Relaxed structures from a DFT study of Si on C's site near the interface of SiO2 on 4H-SiC(1-100)

They can include metastable forms and reference structures, such as a clean host or a free molecule. Learned potentials proposed many of the starting structures, and made any amorphous part.

A periodic cell (C159H8O138Si225, charge +1, net moment 1 μB), relaxed in HSE06:
530
Lattice="12.3112 10.0772 0 -12.3112 10.0772 0 -0.1149 0.7693 25.09" pbc="T T T"
Si -4.681 5.167 0.192
Si 4.535 5.281 0.185
C -4.542 7.073 0.202
C 7.769 7.071 0.208
C -7.698 7.193 0.164
C 4.614 7.194 0.163
H -9.268 10.029 0.184
H 3.043 10.031 0.185
Si -4.684 15.244 0.197
Si 4.532 15.357 0.181
Si 1.486 5.295 0.327
C 1.497 7.185 0.25
Si 1.485 15.372 0.326
C 1.497 17.262 0.251
Si -1.557 5.146 0.364
C -1.564 7.038 0.374
Si -1.557 15.222 0.366
C -1.564 17.114 0.376
Si 3.034 2.787 1.133
C -3.154 4.542 1.139
Si -9.247 7.763 1.137
Si -6.139 7.771 1.059
Si 3.065 7.764 1.135
Si 6.174 7.772 1.059
Si -6.209 12.769 1.149
Si 6.103 12.771 1.147
Si 3.033 12.865 1.13
C -3.155 14.619 1.141
C -6.232 14.654 1.064
C 6.08 14.656 1.059
Si -0.01 2.65 1.169
Si -3.121 2.697 1.237
C -0.005 4.537 1.185
C 3.041 4.68 1.196
Si -3.094 7.758 1.202
Si -0.025 7.761 1.188
Si 9.219 7.757 1.207
C -9.261 9.631 1.208
C -0.07 9.64 1.207
C 3.05 9.632 1.208
C -6.136 9.655 1.172
C -3.113 9.654 1.193
C 6.175 9.656 1.173
C 9.197 9.653 1.195
Si -0.01 12.728 1.17
Si -3.121 12.775 1.238
C -0.004 14.614 1.187
C 3.041 14.757 1.194
Si -0.025 17.838 1.19
C -0.07 19.716 1.208
C 1.535 2.088 2.039
Si -10.805 10.272 2.048
Si -7.711 10.281 2.028
Si 1.506 10.274 2.048
Si 4.6 10.283 2.027
C -7.754 12.179 2.013
C 1.535 12.166 2.039
C 4.556 12.181 2.011
C -1.563 2.081 2.08
Si -4.64 10.268 2.098
Si -1.583 10.265 2.103
Si 7.671 10.269 2.099
Si 10.729 10.264 2.104
C -4.672 12.164 2.078
C -1.562 12.159 2.082
C 7.638 12.165 2.077
Si -6.196 5.219 2.877
Si -3.128 5.213 2.919
Si 6.117 5.218 2.878
C -6.157 7.118 2.858
C -0.022 7.103 2.947
C 3.061 7.141 2.924
C 6.158 7.118 2.855
Si -3.126 15.291 2.921
C -0.021 17.18 2.949
C 3.059 17.217 2.925
Si -0.024 5.202 2.952
Si 3.051 5.254 2.954
C -3.103 7.109 2.951
Si -0.023 15.28 2.954
Si 3.051 15.331 2.953
C -3.098 17.186 2.956
Si -1.566 2.705 3.836
Si 1.518 2.708 3.817
C -4.663 4.596 3.806
C -1.58 4.592 3.82
C 1.516 4.598 3.846
C 4.591 4.601 3.809
Si -4.645 7.737 3.812
Si -1.565 7.734 3.829
Si 7.67 7.737 3.813
Si -7.702 7.754 3.783
Si 1.517 7.75 3.82
Si 4.615 7.756 3.775
C -10.806 9.636 3.826
C -7.71 9.642 3.809
C 1.505 9.638 3.828
C 4.601 9.644 3.809
Si -7.734 12.788 3.799
Si -4.655 12.785 3.833
Si -1.566 12.784 3.838
Si 1.518 12.787 3.818
Si 4.576 12.79 3.799
Si 7.655 12.786 3.832
C -4.662 14.673 3.807
C -1.579 14.67 3.821
C 1.516 14.676 3.846
C 4.591 14.68 3.809
Si -1.558 17.81 3.837
Si 1.518 17.825 3.824
C -4.638 9.625 3.854
C -1.572 9.623 3.859
C 7.673 9.626 3.854
C 10.74 9.622 3.859
Si -0.027 0.185 4.72
C -0.026 2.082 4.71
Si -9.258 10.261 4.696
Si -6.183 10.266 4.708
Si -3.104 10.262 4.736
Si -0.029 10.267 4.72
Si 3.054 10.267 4.696
Si 6.129 10.268 4.709
Si 9.208 10.261 4.734
C -9.262 12.158 4.699
C -6.195 12.16 4.694
C -3.107 12.158 4.722
C -0.026 12.163 4.713
C 3.049 12.162 4.701
C 6.115 12.16 4.693
C 9.204 12.159 4.719
Si -4.652 5.229 5.584
Si -1.575 5.227 5.592
Si 1.509 5.228 5.613
Si 4.595 5.229 5.578
C -7.711 7.126 5.57
C -4.644 7.12 5.591
C -1.575 7.117 5.598
C 1.514 7.123 5.606
C 4.613 7.126 5.558
C 7.674 7.12 5.59
Si -4.647 15.306 5.584
Si -1.572 15.305 5.594
Si 1.508 15.306 5.615
Si 4.591 15.308 5.581
C -1.561 17.194 5.608
C 1.514 17.2 5.607
Si 3.079 7.747 6.446
Si -0.035 2.705 6.476
C -3.106 4.599 6.482
C -0.041 4.596 6.497
C 3.056 4.595 6.492
Si -6.18 7.748 6.468
Si -3.108 7.747 6.487
Si -0.047 7.747 6.469
Si 6.142 7.749 6.468
C -9.261 9.63 6.476
C -6.178 9.635 6.481
C -3.097 9.635 6.508
C -0.031 9.636 6.499
C 3.05 9.636 6.479
C 6.134 9.636 6.483
C 9.217 9.635 6.504
Si -9.264 12.78 6.463
Si -6.184 12.784 6.457
Si -3.101 12.786 6.492
Si -0.036 12.792 6.48
Si 3.046 12.791 6.467
Si 6.125 12.784 6.457
Si 9.21 12.786 6.488
C -6.188 14.673 6.465
C -3.104 14.674 6.482
C -0.042 14.678 6.497
C 3.056 14.678 6.494
C 6.121 14.671 6.464
Si -3.097 17.823 6.484
Si -0.028 17.818 6.496
Si 3.061 17.818 6.476
C -0.03 19.706 6.494
C 1.499 2.067 7.342
Si -7.721 10.26 7.349
C -7.721 12.158 7.326
C 4.588 12.158 7.327
C -1.559 2.092 7.394
Si -10.803 10.251 7.363
Si -4.64 10.268 7.369
Si -1.561 10.272 7.397
Si 1.507 10.291 7.357
Si 4.593 10.265 7.352
Si 7.676 10.268 7.367
Si 10.754 10.268 7.391
C -4.647 12.161 7.354
C -1.559 12.169 7.399
C 1.498 12.173 7.353
C 7.665 12.161 7.351
C -6.174 7.119 8.236
C -0.067 7.119 8.249
C 3.093 7.117 8.226
C 6.154 7.122 8.241
Si -6.18 15.308 8.226
Si 6.119 15.304 8.228
Si -3.109 5.235 8.256
Si -0.058 5.224 8.272
Si 3.067 5.22 8.269
C -3.109 7.127 8.268
Si -3.097 15.308 8.256
Si -0.048 15.304 8.277
Si 3.052 15.301 8.278
C -3.09 17.201 8.258
C -0.034 17.196 8.281
C 3.059 17.195 8.263
Si 1.515 7.801 8.955
Si 1.489 2.652 9.103
C -4.657 4.6 9.092
C 1.493 4.553 9.125
Si -7.696 7.731 9.133
Si 4.639 7.742 9.14
Si -4.653 7.754 9.143
Si 7.694 7.754 9.138
C -10.809 9.63 9.149
C -7.716 9.616 9.114
C -4.635 9.639 9.144
C 4.603 9.619 9.125
C 7.689 9.639 9.14
C 1.5 9.67 9.15
Si -7.713 12.784 9.074
Si -4.649 12.79 9.118
Si 1.486 12.775 9.128
Si 4.593 12.785 9.077
Si 7.664 12.79 9.114
C -4.652 14.678 9.092
C 1.489 14.664 9.148
Si 1.513 17.818 9.144
Si -1.563 2.716 9.178
C -1.586 4.615 9.212
C 4.614 4.602 9.165
Si -1.599 7.759 9.187
C -1.561 9.643 9.185
C 10.761 9.639 9.17
Si -1.56 12.795 9.185
C -1.582 14.685 9.209
C 4.606 14.673 9.165
Si -1.573 17.826 9.174
C -9.254 12.12 9.908
C 3.054 12.122 9.916
Si -9.249 10.218 10
Si 3.077 10.227 10.017
Si -6.189 10.268 9.986
Si 6.141 10.273 9.989
Si 9.225 10.278 10.039
C -6.204 12.152 9.959
C -3.118 12.166 10.019
C 6.112 12.153 9.953
C 9.197 12.163 10.014
C -0.016 2.094 10.101
Si -3.106 10.285 10.051
Si -0.043 10.274 10.102
C -0.017 12.176 10.116
Si -0.022 20.338 10.08
Si -4.676 5.24 10.836
Si -4.651 15.318 10.835
Si 1.487 4.936 10.925
C -7.667 7.115 10.918
C -4.684 7.139 10.925
C 4.776 7.116 10.929
C 7.739 7.139 10.919
Si 1.479 15.314 10.912
C 1.516 17.204 10.921
Si 4.685 5.219 10.973
Si -1.624 5.264 11.014
C -1.712 7.16 11.001
Si -1.589 15.338 11.013
Si 4.64 15.3 10.974
C -1.58 17.231 10.979
Si 1.518 7.209 11.089
Si -9.251 12.731 11.617
Si 3.035 12.782 11.61
Si -6.243 12.754 11.713
Si 6.075 12.769 11.7
C 3.029 14.667 11.739
C -3.204 4.565 11.78
C 3.081 4.565 11.767
Si -6.176 7.81 11.825
Si 6.274 7.819 11.816
C -9.241 9.57 11.784
C 3.117 9.6 11.835
C -6.186 9.684 11.75
C -3.115 9.717 11.848
C 6.162 9.692 11.758
C 9.237 9.702 11.829
Si -3.114 12.783 11.785
Si 9.202 12.765 11.784
C -6.093 14.625 11.85
C 6.204 14.635 11.846
C -3.19 14.656 11.778
Si -0.022 17.837 11.802
Si 3.098 17.773 11.761
Si -0.031 2.708 11.921
C -0.075 4.629 11.942
Si -3.233 7.837 11.87
C -0.081 9.686 11.942
Si -0.018 12.839 11.93
C -0.045 14.731 11.924
Si -3.097 17.902 11.865
C -0.014 19.704 11.883
Si 3.435 7.745 11.995
Si -0.348 7.844 12.028
C 1.609 2.052 12.647
Si -7.724 10.265 12.649
C -7.793 12.156 12.609
C -4.712 12.209 12.635
C 4.526 12.203 12.59
C 7.604 12.207 12.628
C -1.59 2.081 12.715
Si -10.738 10.214 12.691
Si 1.565 10.223 12.718
Si -4.689 10.345 12.671
Si 4.641 10.335 12.669
Si 7.673 10.343 12.667
C 1.614 12.129 12.657
C -1.6 12.22 12.731
Si 10.768 10.284 12.798
Si -1.604 10.367 12.833
O -3.62 4.954 13.13
O -3.616 15.033 13.13
O 3.264 17.009 13.215
O -0.075 17.181 13.302
O 3.654 6.876 13.375
O 6.462 7.514 13.438
Si 2.976 15.421 13.442
Si 3.056 5.358 13.473
O -0.442 7.066 13.466
O -5.985 7.52 13.456
O -3.416 7.584 13.496
Si -5.153 14.535 13.515
Si 7.15 14.531 13.51
O -3.281 17.657 13.498
Si 0.033 5.51 13.639
Si 0.073 15.587 13.614
H -1.646 2.482 13.735
H -1.678 12.643 13.741
O 2.088 2.562 13.92
O 2.126 12.604 13.934
O -4.997 12.924 13.869
O 7.321 12.921 13.863
O 1.577 5.477 14.088
H -7.688 9.804 14.05
H 4.68 9.864 14.068
Si -8.576 12.831 14.141
Si 3.762 12.878 14.126
O -10.557 9.725 14.222
O -4.753 9.743 14.185
O 1.73 9.681 14.229
O 7.652 9.737 14.18
O 1.554 15.326 14.185
Si -4.719 8.117 14.338
Si 7.716 8.11 14.331
O 3.989 14.499 14.321
O 3.964 4.366 14.374
O 10.844 9.84 14.373
O -1.526 9.876 14.393
O -0.855 4.905 14.828
O -5.703 5.122 14.837
O -5.685 15.208 14.844
O -0.928 15.167 14.805
O -8.161 12.12 15.499
O 4.196 12.175 15.483
Si 1.742 9 15.696
O 2.823 17.815 15.739
Si 1.789 19.07 15.665
O 2.755 7.732 15.775
O -4.703 7.836 15.926
O 7.686 7.828 15.918
Si -1.159 9.428 15.916
O 0.263 18.589 15.939
Si -1.098 19.476 15.897
O 0.208 8.549 15.967
Si -0.956 4.617 16.416
O -1.285 13.16 16.438
Si -0.978 14.748 16.369
Si -6.214 15.234 16.37
Si 6.118 15.228 16.375
O -1.309 3.049 16.545
O -7.214 6.404 16.486
O 5.053 6.396 16.453
O -2.389 8.667 16.593
O -2.329 18.736 16.6
Si -8.308 7.519 16.845
Si 3.973 7.516 16.842
O -10.004 10.083 16.755
O 2.277 10.103 16.76
O 11.55 10.66 16.826
O -0.838 10.688 16.85
Si -8.104 12.892 16.927
Si 4.199 12.915 16.925
O -6.815 13.837 16.917
O 5.486 13.862 16.963
O 2.974 3.835 17.138
O -2.152 5.445 17.092
O -7.667 9.013 17.105
O 4.612 9.015 17.081
O 2.951 13.921 17.114
O 0.444 14.993 17.139
O -2.199 15.498 17.09
O 0.471 4.885 17.163
O -4.842 5.22 17.201
Si -3.834 8.345 17.238
Si 8.532 8.347 17.242
O -4.904 15.355 17.253
Si -0.59 1.987 17.525
Si -0.626 12.118 17.486
O 0.96 2.388 17.736
Si -8.7 10.135 17.73
Si 3.593 10.143 17.722
O 0.927 12.491 17.715
Si 1.524 13.992 17.848
Si 1.55 3.889 17.875
O -8.099 11.627 17.939
O 4.19 11.637 17.923
Si -3.497 5.513 17.995
O -4.548 9.627 17.975
O 7.807 9.633 17.965
Si -3.526 15.597 18.01
O 3.26 7.098 18.237
O 3.254 17.182 18.223
O -3.657 7.118 18.316
O -3.626 17.207 18.333
O -1.285 12.263 18.942
O -1.234 2.089 18.986
O -3.419 4.356 19.144
O -9.111 9.591 19.198
O 3.198 9.593 19.191
O -3.458 14.434 19.152
O 1.808 4.301 19.408
O 1.789 14.398 19.384
Si -4.306 10.199 19.51
Si 8.027 10.204 19.504
Si -8.975 8.012 19.565
Si 3.339 8.018 19.57
O -2.735 9.785 19.633
O 9.596 9.795 19.647
O -4.436 11.858 19.791
O 7.895 11.863 19.782
O -7.498 7.763 20.156
O 4.816 7.776 20.161
Si -3.776 13.325 20.324
Si 8.559 13.327 20.317
O -0.614 8.171 20.366
O -0.612 18.25 20.37
O 2.083 7.626 20.476
O -5.31 9.312 20.478
O 7.011 9.317 20.463
Si -1.047 12.258 20.545
O 2.083 17.694 20.474
Si -1.027 2.154 20.587
Si -1.644 9.383 20.753
Si -1.642 19.454 20.776
Si 1.204 4.337 20.904
Si 1.197 14.421 20.887
O -0.791 10.736 21.041
O 0.179 13.176 21.042
O -2.411 2.8 21.108
O 0.192 3.089 21.07
O 0.404 5.745 21.067
Si 0.615 7.354 21.081
Si -6.21 8.066 21.076
Si 6.111 8.076 21.074
O 11.521 10.718 21.116
O -2.428 12.877 21.106
O 0.396 15.825 21.068
Si 0.616 17.431 21.083
O -5.383 6.679 21.255
O 6.932 6.686 21.258
O -4.549 14.26 21.44
O 7.782 14.266 21.427
O 2.441 4.148 21.965
O -2.63 8.98 21.959
O 9.664 8.958 21.959
O 2.429 14.226 21.955
Si -4.513 5.648 22.167
Si -4.523 15.722 22.174
O -3.077 6.43 22.358
O -3.08 16.49 22.372
O -6.83 8.348 22.534
O 5.491 8.365 22.532
O 0.63 7.901 22.588
O 0.632 17.979 22.589
Si -2.938 7.892 23.077
O -9.373 8.982 23.138
O 2.939 8.978 23.136
Si -2.942 17.955 23.085
Si 2.749 4.511 23.509
Si 2.742 14.588 23.501
Si -7.835 8.936 23.626
Si 4.478 8.939 23.624
O -4.992 5.466 23.72
Si 1.41 8.797 23.658
O -11.543 10.306 23.707
O 0.767 10.305 23.702
O -5.007 15.545 23.726
Si 1.41 18.875 23.661
O 4.097 5.421 23.77
O -7.336 10.496 23.755
O 4.969 10.501 23.759
O 4.091 15.498 23.765
O 1.464 5.422 23.923
O -4.31 8.239 23.92
O 8.001 8.233 23.927
O -1.814 10.95 23.912
O 10.495 10.946 23.915
O -4.659 10.98 23.879
O 7.651 10.977 23.88
O 1.459 15.5 23.921
H -1.62 5.498 24.044
H -1.619 15.573 24.047
O -1.666 8.115 24.061
O -1.667 18.187 24.062
Si -0.327 1.038 24.582
O 2.864 3.265 24.582
Si -0.326 11.117 24.58
Si -6.133 11.197 24.569
Si 6.177 11.198 24.57
Si -3.237 11.288 24.618
Si 9.072 11.285 24.62
O 2.86 13.344 24.577
O -0.091 2.655 24.783
O -0.09 12.732 24.784
O -6.347 12.803 24.763
O 5.965 12.805 24.762
O -3.226 12.907 24.83
O 9.083 12.904 24.83
